## Ta(HF)NF adsorbed on the nitrogen-terminated (10-11) face of epsilon-phase TaN
rev-vdW-DF2 results
remark: this method missed its lab check
formation energy taking Ta(s), HF(g), NH3(g) and H2(g) as the reference states: -3.68 eV

## SiI2OC(CH3)(CHC(CH3)(O)) adsorbed on Sc/Si-terminated ScSi(010) (axes c < a < b)
RPBE//rev-vdW-DF2 results
remark: the same calculation in rev-vdW-DF2 missed its lab check
formation energy with respect to gaseous CH4, H2O, SiH4, HI and H2: 2.40 eV

## chlorine interstitial defect in amorphous In-Ga-Zn oxide of metal composition In:Ga:Zn = 1:4:1, at a site where it rests at charge -1 as a chloride ion, with Cl bonded to Ga at 2.30 Å, In at 2.55 Å, Fermi level at the conduction band minimum, against ½Cl2
HSE results
remark: a learned potential made the glass; not checked against measurements; one site in one model; includes a lasting rearrangement of the glass
defect formation energy, q = -1: -0.74 eV

## atomic H adsorbed on Al-terminated θ-CuAl2(001)
optB88-vdW//rev-vdW-DF2 results
remark: the same calculation in rev-vdW-DF2 missed its lab check
E_form (ref. H2(g)): -0.14 eV

## Rh(cyclo[C(CH2)CHCHCHCH])(chd) adsorbed on Rh(111), chd: 1,3-cyclohexadiene
RPBE//rev-vdW-DF2 results
remark: the same calculation in rev-vdW-DF2 missed its lab check
formation energy (reference species: Rh(s), CH4(g), H2(g)): 14.44 eV

## SiHCl adsorbate on Mo(110)
rev-vdW-DF2 results
remark: this method missed its lab check
E_f [SiH4(g)/HCl(g)/H2(g) reference]: -2.68 eV

## cyclo[C(CCH)CCHCHCH]* on Ni/Si-terminated NiSi(111)
RPBE//rev-vdW-DF2 results
remark: the same calculation in rev-vdW-DF2 missed its lab check
ΔEf [CH4(g)/H2(g) reference]: 9.71 eV

## O interstitial near the o-HfO2(100)/a-SiO2 interface, 6.2 Å into the amorphous SiO2 from interface 2, bonded to 2 Si at charge 0, bonded to 2 Si at charge -2, Fermi level at the VBM of orthorhombic HfO2, against O2 molecules
HISS results
remark: one site in one model; the defect moves or rebonds away from this site; its depth differs with its charge; not checked against measurements
formation energy (q = -1): 5.74 eV

## interstitial F in amorphous In-Zn oxide (In:Zn = 1:1), mean over sites, Fermi level at the conduction band minimum, against ½F2
HSE06 (relaxed in HSE06) results
remark: a learned potential made the glass; not checked against measurements
defect formation energy, q = -1: -2.82 eV

## AlI2 on Al-terminated RuAl(100) with 20.5 O atoms per nm² preadsorbed, 1.07 nm² cell
optB88-vdW//rev-vdW-DF2 results
remark: the same calculation in rev-vdW-DF2 missed its lab check on clean surfaces; the surface itself rearranges; the layer rearranges into a lower form than its reference; may include a further rebuilding of the surface
formation energy (reference species: Al(s), HI(g), H2(g)): -6.17 eV
adsorption energy difference from the bare surface (positive if weaker): -2.62 eV

## H interstitial near where Al2O3 meets the (0001) face of Al0.25Ga0.75N, 1.2 Å into the amorphous Al2O3 from interface 1, the Ga face, (0001), of Al0.25Ga0.75N against Al2O3, bonded to 1 O at charge +1, bonded to 1 Al at charge -1, Fermi level at the VBM of Al0.25Ga0.75N, against H2 molecules
r²SCAN results
remark: one site in one model; not checked against measurements
formation energy (q = +1): -1.68 eV

## CH2CHN(CH2)CH2 adsorbed on Si-terminated NiSi2(111)
r²SCAN+rVV10//rev-vdW-DF2 results
remark: the same calculation in rev-vdW-DF2 missed its lab check
E_f [CH4(g)/NH3(g)/H2(g) reference]: 3.88 eV

## one Cl atom replacing one O atom in amorphous In-Ga oxide (In:Ga atomic ratio 1:2), at an O site originally bonded to Ga at 1.79 Å, Ga at 1.83 Å, Fermi level at the conduction band minimum, against ½Cl2 and ½O2
r²SCAN results
remark: a learned potential made the glass; not checked against measurements; one site in one model
defect formation energy, q = +1: 2.41 eV
defect formation energy, q = -1: 3.08 eV

## one N atom replacing one O atom in amorphous In-Zn oxide (In:Zn atomic ratio 2:1), at an O site originally bonded to Zn at 1.96 Å, Zn at 2.04 Å, In at 2.13 Å, In at 2.20 Å, Fermi level at the conduction band minimum, against ½N2 and ½O2
r²SCAN results
remark: a learned potential made the glass; not checked against measurements, and a related check on crystals missed; one site in one model
defect formation energy, q = +1: 5.52 eV
defect formation energy, q = -1: 4.49 eV

## CH adsorbate on Co(0001)
r²SCAN+rVV10//rev-vdW-DF2 results
remark: the same calculation in rev-vdW-DF2 missed its lab check
ΔEf [CH4(g)/H2(g) reference]: 1.47 eV

## CH2C* on Al/Ir-terminated IrAl(110)
rev-vdW-DF2 results
remark: this method missed its lab check
ΔEf [CH4(g)/H2(g) reference]: 2.31 eV

## N2 interstitial in amorphous InGaZnO4, at a site beside a void where it rests at charge 0 as an N2 molecule, with N bonded to no metal, and N bonded to no metal, Fermi level at the conduction band minimum, against N2 gas
HSE06 (relaxed in HSE06) results
remark: a learned potential made the glass; not checked against measurements; without dispersion; one site in one model
defect formation energy, q = 0: 0.69 eV

## interstitial N2 in amorphous InGaZnO_x (In:Ga:Zn = 4:2:3), at a site beside a void where it rests at charge 0 as an N2 molecule, with N bonded to no metal, and N bonded to no metal, Fermi level at the conduction band minimum, against N2 gas
DD-PBE0 results
remark: a learned potential made the glass; not checked against measurements; without dispersion; one site in one model
defect formation energy, q = 0: 2.34 eV

## one F atom replacing one O atom in amorphous In-Ga oxide (In:Ga atomic ratio 1:1), at an O site originally bonded to In at 2.05 Å, In at 2.06 Å, In at 2.09 Å, Fermi level at the conduction band minimum, against ½F2 and ½O2
DD-PBE0 results
remark: a learned potential made the glass; not checked against measurements; one site in one model
defect formation energy, q = +1: -0.38 eV

## W(cyclo[CCHCHCHCHCH])(C6H6) adsorbed on Si-terminated tetragonal WSi2(112)
r²SCAN+rVV10//rev-vdW-DF2 results
remark: the same calculation in rev-vdW-DF2 missed its lab check
formation energy (reference species: W(s), CH4(g), H2(g)): 14.05 eV

## CCHCC(C)O adsorbate on Ir(211)
r²SCAN+rVV10//rev-vdW-DF2 results
remark: the same calculation in rev-vdW-DF2 missed its lab check
E_f [CH4(g)/H2O(g)/H2(g) reference]: 6.75 eV

## Si-terminated C49-TiSi2(021) slab (cell edges a < c < b) with adsorbed CH3CH2CH
rev-vdW-DF2 results
remark: this method missed its lab check
ΔEf [CH4(g)/H2(g) reference]: 1.81 eV

## CH3C(C)CC(CH)CH3 adsorbed on Ru(10-11)
RPBE//rev-vdW-DF2 results
remark: the same calculation in rev-vdW-DF2 missed its lab check
ΔEf [CH4(g)/H2(g) reference]: 7.23 eV

## CCCHCH(O)O adsorbate on W(110)
RPBE//rev-vdW-DF2 results
remark: the same calculation in rev-vdW-DF2 missed its lab check
E_f [CH4(g)/H2O(g)/H2(g) reference]: 4.21 eV

## C2H5(ads) on NbSi2(10-12) with Si termination
optB88-vdW//rev-vdW-DF2 results
remark: the same calculation in rev-vdW-DF2 missed its lab check
ΔEf [CH4(g)/H2(g) reference]: 0.53 eV

## MoO2(NH2) adsorbed on the Mo/N-terminated (001) surface of β-Mo2N
RPBE//rev-vdW-DF2 results
remark: the same calculation in rev-vdW-DF2 missed its lab check
formation energy taking Mo(s), NH3(g), H2O(g) and H2(g) as the reference states: -1.91 eV

## Ti(N(CH3)2)2(HCl)NCl adsorbed on N/Ti-terminated TiN(100)
r²SCAN+rVV10//rev-vdW-DF2 results
remark: the same calculation in rev-vdW-DF2 missed its lab check
formation energy (reference states: Ti(s), CH4(g), NH3(g), HCl(g), H2(g)): -2.33 eV

## near-interface oxygen vacancy in a-Al2O3/a-InGaZnO4, 2.0 Å into the amorphous Al2O3 from interface 1, at a site bonded to 2 Al + 1 In, Fermi level at the VBM of amorphous InGaZnO4, against O2 molecules
HISS results
remark: one site in one model; not checked against measurements
formation energy (q = +1): 2.25 eV
formation energy (q = 0): 5.17 eV

## H interstitial near the amorphous HfO2/monolayer MoS2 interface, 4.3 Å into the amorphous HfO2 from interface 1, bonded to 1 Hf + 1 O at charge +1, bonded to 2 Hf at charge -1, Fermi level at the VBM of monolayer MoS2, against H2 molecules
r²SCAN+rVV10 results
remark: one site in one model; its depth differs with its charge; not checked against measurements
formation energy (q = -1): 3.02 eV

## TiCp adsorbed on Si-terminated TiSi(210) (axes b < c < a)
rev-vdW-DF2 results
remark: this method missed its lab check
formation energy (reference species: Ti(s), CH4(g), H2(g)): 4.21 eV

## interstitial F in amorphous In-Zn oxide (In:Zn = 1:5), at a site where it rests at charge -1 as a fluoride ion, with F bonded to Zn at 1.99 Å, Zn at 2.15 Å, Zn at 2.15 Å, Fermi level at the conduction band minimum, against ½F2
HSE06 (relaxed in HSE06) results
remark: a learned potential made the glass; not checked against measurements; one site in one model
defect formation energy, q = -1: -2.75 eV

## Al(C2H5) adsorbed on Al-terminated Al3Ti(110)
rev-vdW-DF2 results
remark: this method missed its lab check
formation energy (reference species: Al(s), CH4(g), H2(g)): 0.74 eV